Calculated properties

| Compound | Case | Theory | Remark | Equilibrium charge state for any Fermi level position in the Si gap [e] |
|---|---|---|---|---|
| O vacancy with added F near the HfO₂/Si(001) interface | 0.3 Å into the amorphous HfO2 from interface 1, the upper (001) face of Si against HfO2 | HISS | one site in one model; shallow levels aren't counted | 1 |
| Si dangling bond (backed by three O) with added H near the interface of SiO2 on Si(001) (model 4) | depth in a-SiO₂ = 3.8 Å, relative to interface 1 | r²SCAN | one site in one model; shallow levels aren't counted; a lower structure may be missing | 0.00 |
| Si dangling bond (backed by three Si) with added H near the interface of HfO2/SiO2 on Si(001) (model 2) | 0.8 Å deep in Si, interface 1, top SiO₂/Si(001) interface | r²SCAN | one site in one model; shallow levels aren't counted; a lower structure may be missing | 0.00 |
| (001) silicon with a Si₄O₅N₂ overlayer | Si dangling bond (backed by three Si, a centre of the Pb family) with P in place of the Si near the interface, 0.9 Å on the silicon side of interface no. 1 | r²SCAN | one site in one model; shallow levels aren't counted | 0.00 |